First-principles data

Compound, Case, Method, Remark, Shortest bond length Mo-O [Å], Longest bond length Mo-O [Å], Bond length Mo-H [Å], Shortest bond length Mo-Mo [Å], Longest bond length Mo-Mo [Å]
Mo(110) slab with a p(2×1) array of O adatoms in threefold-coordinated hollows (½ monolayer), "surface Mo atom (bonded to 2 O, H and 10 Mo; 1.1 Å below the adsorbate-free surface's top heavy atom; one of 3 alike) beside reacted trisilylamine (split into H6NSi3 (on Mo and O) and 3 × H (on Mo)), coverage = 0.89/nm2", r²SCAN+rVV10, other products may be lower, 2.01, 2.06, 2.06, 2.61, 3.22